First-principles data

the fifth intermediate in the aqueous cleavage of the Si-N bond of Si(NH2)3-N(CH3)SiH3 (a cluster model of SiCN) by HF with H3O⁺ (3 further explicit waters, etchant at 1 mol/L, its parts already together, associative path; at this point: adduct) was studied in B3LYP-D4/C-PCM, where its interatomic distance r(Si-N) for the bond to the departing group equals 2.023 Å.
Within B3LYP-D4/C-PCM, the aqueous Si–N cleavage intermediate of Si(NH2)3-N(CH3)2 (cluster model for SiCN) with HF as the attacking reagent (3 further explicit waters, etchant at 1 mol/L, associative path; at this point: adduct) is found to have an interatomic distance r(Si-N) for the bond to the departing group of 2.098 Å, an internuclear separation R(Si–F) of the new bond of 1.715 Å and an angle of the new bond relative to the bond to the leaving group of 179 degrees.
the second TS of HF-promoted hydrolytic Si–N bond scission in aqueous SiF3-NHSiH3 (a molecular model of silicon nitride) (3 further explicit waters, etchant at 1 mol/L, associative path; at this point: 4 H transfers) was studied in B3LYP-D4/C-PCM, where its interatomic distance r(Si-N) for the bond to the departing group equals 1.780 Å and its imaginary frequency magnitude equals 345 cm-1.
the second saddle point along the reaction coordinate for Si–N cleavage by OH⁻ in water (SiCN modeled as a Si(OH)3-N(CH3)2 cluster) (3 further explicit waters, etchant at 1 mol/L, associative path; at this point: Si-N breaks) was studied in B3LYP-D4/C-PCM, where its interatomic distance r(Si-N) for the bond to the departing group equals 2.432 Å and its imaginary frequency magnitude equals 138 cm-1.
Within B3LYP-D4/C-PCM, the second intermediate minimum on the reaction profile for Si–N scission by HF2⁻ in the water-solvated silicon nitride model cluster Si(NH2)2F-NH2 (3 further explicit waters, etchant at 1 mol/L, associative path; at this point: adduct) is found to have an interatomic distance r(Si-N) for the bond to the departing group of 1.879 Å.
the product complex of the gas-phase reaction Si(CH3)3(N(CH3)2) + B(OH)(OSiH3)2 → Si(CH3)3(OB(OSiH3)2) + HN(CH3)2 (singlet; second reactant: a molecular model of boron's hydroxyl; surface modeled: silica) was studied in ωB97X-D3(BJ), where its Si–N separation for the bond that undergoes scission in the reaction equals 3.92 Å, its Mayer bond order of the reaction's scissile Si–N bond equals 0.00, its H–O separation for the bond that undergoes scission in the reaction equals 2.57 Å, its Mayer bond order of the reaction's scissile H–O bond equals 0.00, its r(Si–O) for the bond made in the reaction equals 1.65 Å and its Mayer bond order (MBO) of the Si–O bond created during the reaction equals 1.09.
the second transition state in the aqueous cleavage of the Si-N bond of Si(NHSiH3)2F-NHSiH3 (a cluster model of silicon nitride) by water (helped by ethylenediamine) (3 further explicit waters, etchant at 1 mol/L, associative path; at this point: H transfer) was studied in B3LYP-D4/C-PCM, where its interatomic distance r(Si-N) for the bond to the departing group equals 1.739 Å and its imaginary frequency magnitude equals 376 cm-1.
Within B3LYP-D4/C-PCM, the fourth transition state in the aqueous cleavage of the Si-N bond of Si(NH2)3-NHSi(CH3)3 (a cluster model of SiCN) by H3PO4 (3 further explicit waters, etchant at 1 mol/L, associative path; at this point: H transfer) is found to have an interatomic distance r(Si-N) for the bond to the departing group of 1.793 Å and an imaginary frequency magnitude of 928 cm-1.
gaseous Si(NMe2)(OH)⁺ (doublet, cation of: (dimethylamido)(hydroxo)silicon) was studied in ωB97X-D3(BJ), where its d(Si–N) equals 1.639 Å, its d(Si–O) equals 1.592 Å and its ∠N–Si–O equals 118 degrees.
Within B3LYP-D4/C-PCM, the first transition state in the aqueous cleavage of the Si-N bond of Si(OH)2F-NHSiH3 (a cluster model of silicon nitride) by HF2⁻ (3 further explicit waters, etchant at 1 mol/L, associative path; at this point: Si-F forms and H transfer) is found to have an interatomic distance r(Si-N) for the bond to the departing group of 1.704 Å, an imaginary frequency magnitude of 145 cm-1, an interatomic distance r(Si-F) for the developing bond of 2.361 Å and an angle between the incoming and leaving groups at the reaction center of 78 degrees.
the transition state of the gas-phase silylation Cu(iPr-amd) + Si2H6 → Cu(SiH3) + SiH3N(C(CH3)(NCH(CH3)2))(CH(CH3)2) (singlet path; iPr-amd: N,N'-diisopropylacetamidinate) was studied in ωB97X-D3(BJ), where its Si···N separation in the nascent bond equals 2.33 Å and its Mayer bond order (MBO) of the Si–N bond being formed equals 0.32.
Within B3LYP-D4/C-PCM, the second transition state in the aqueous cleavage of the Si-N bond of Si(NH2)2(OH)-NHSiH3 (a cluster model of silicon nitride) by water (helped by NH4⁺) (3 further explicit waters, etchant at 1 mol/L, associative path; at this point: H transfer) is found to have an interatomic distance r(Si-N) for the bond to the departing group of 1.887 Å and an imaginary frequency magnitude of 1092 cm-1.
Within B3LYP-D4/C-PCM, the sixth intermediate in the aqueous cleavage of the Si-N bond of Si(NH2)3-NH2 (a cluster model of silicon nitride) by HF with H3O⁺ (3 further explicit waters, etchant at 1 mol/L, its parts already together, associative path; at this point: adduct) is found to have an interatomic distance r(Si-N) for the bond to the departing group of 1.951 Å.
Within B3LYP-D4/C-PCM, the sixth transition state in the aqueous cleavage of the Si-N bond of Si(NH2)3-NHSiF3 (a cluster model of silicon nitride) by water (helped by H3PO4) (3 further explicit waters, etchant at 1 mol/L, associative path; at this point: Si-N breaks) is found to have an interatomic distance r(Si-N) for the bond to the departing group of 2.639 Å and an imaginary frequency magnitude of 57 cm-1.
the fifth transition state in the aqueous cleavage of the Si-N bond of Si(NH2)3-NHSi(CH3)3 (a cluster model of SiCN) by acid hydrolysis with H3O⁺ (3 further explicit waters, etchant at 1 mol/L, associative path; at this point: H transfer) was studied in B3LYP-D4/C-PCM, where its interatomic distance r(Si-N) for the bond to the departing group equals 1.859 Å and its imaginary frequency magnitude equals 1013 cm-1.
the second TS of H3PO4-promoted hydrolytic Si–N bond scission in aqueous Si(NH2)(OH)2-N(SiH3)2 (a molecular model of silicon nitride) (3 further explicit waters, etchant at 1 mol/L, associative path; at this point: H transfer) was studied in B3LYP-D4/C-PCM, where its interatomic distance r(Si-N) for the bond to the departing group equals 1.757 Å and its imaginary frequency magnitude equals 173 cm-1.
Within B3LYP-D4/C-PCM, the fifth transition state in the aqueous cleavage of the Si-N bond of Si(NH2)3-N(CH3)2 (a cluster model of SiCN) by water (helped by H3PO4) (3 further explicit waters, etchant at 1 mol/L, associative path; at this point: H transfer) is found to have an interatomic distance r(Si-N) for the bond to the departing group of 1.990 Å and an imaginary frequency magnitude of 918 cm-1.
Within B3LYP-D4/C-PCM, the second intermediate minimum on the reaction profile for Si–N scission by HF2⁻ in the water-solvated silicon nitride model cluster SiF3-NHSiH3 (no further explicit waters, etchant at 1 mol/L, associative path; at this point: adduct) is found to have an interatomic distance r(Si-N) for the bond to the departing group of 1.984 Å.
the first transition state in the aqueous cleavage of the Si-N bond of Si(NH2)3-N(SiH3)2 (a cluster model of silicon nitride) by HF with H3O⁺ (3 further explicit waters, etchant at 1 mol/L, its parts already together, associative path; at this point: Si-O forms) was studied in B3LYP-D4/C-PCM, where its interatomic distance r(Si-N) for the bond to the departing group equals 1.689 Å, its imaginary frequency magnitude equals 40 cm-1, its interatomic distance r(Si-O) for the developing bond equals 3.158 Å and its angle between the incoming and leaving groups at the reaction center equals 85 degrees.
the third intermediate in the aqueous cleavage of the Si-N bond of Si(NH2)3-NHSiH3 (a cluster model of silicon nitride) by water (helped by ethylenediamine) (3 further explicit waters, etchant at 1 mol/L, associative path; at this point: adduct) was studied in B3LYP-D4/C-PCM, where its interatomic distance r(Si-N) for the bond to the departing group equals 1.746 Å, its internuclear separation R(Si–O) of the new bond equals 1.722 Å and its angle of the new bond relative to the bond to the leaving group equals 93 degrees.
the second intermediate in the aqueous cleavage of the Si-N bond of Si(NH2)3-N(SiH3)2 (a cluster model of silicon nitride) by HF with H3PO4 (3 further explicit waters, etchant at 1 mol/L, its parts already together, associative path; at this point: adduct) was studied in B3LYP-D4/C-PCM, where its interatomic distance r(Si-N) for the bond to the departing group equals 1.739 Å, its internuclear separation R(Si–F) of the new bond equals 1.644 Å and its angle of the new bond relative to the bond to the leaving group equals 112 degrees.
Within ωB97X-D3(BJ), the gas-phase reaction Si(CH3)3(NHSi(CH3)3) + cyclo[OSiH2OSiH2OSiH2OSiH2] → Si(CH3)3(NHSiH2OSiH2OSiH2OSiH2OSi(CH3)3) (second reactant: a molecular model of a siloxane ring of four Si; surface modeled: silica) is found to have a r_Si–N (broken bond, product geometry) of 3.93 Å, a Mayer bond order (MBO) of the cleaved Si–N bond in the product of 0.00, a length of the new silicon–oxygen bond in the reaction product of 1.67 Å, a Mayer bond order (MBO) of the newly formed Si–O bond in the product of 0.99, a length of the new silicon–nitrogen bond in the reaction product of 1.70 Å and a Mayer bond order (MBO) of the newly formed Si–N bond in the product of 1.15.
Within B3LYP-D4/C-PCM, the sixth intermediate in the aqueous cleavage of the Si-N bond of SiF2-NH in the ring SiF2NH(SiH2NH)2 (a cluster model of silicon nitride) by acid hydrolysis with H3O⁺ (3 further explicit waters, etchant at 1 mol/L, associative path; at this point: adduct) is found to have an interatomic distance r(Si-N) for the bond to the departing group of 1.965 Å.
Within B3LYP-D4/C-PCM, the third intermediate in the aqueous cleavage of the Si-N bond of SiF2-NH in the ring SiF2NH(SiH2NH)2 (a cluster model of silicon nitride) by F⁻ (3 further explicit waters, etchant at 1 mol/L, associative path; at this point: adduct) is found to have an interatomic distance r(Si-N) for the bond to the departing group of 2.054 Å, an internuclear separation R(Si–O) of the new bond of 1.746 Å and an angle of the new bond relative to the bond to the leaving group of 174 degrees.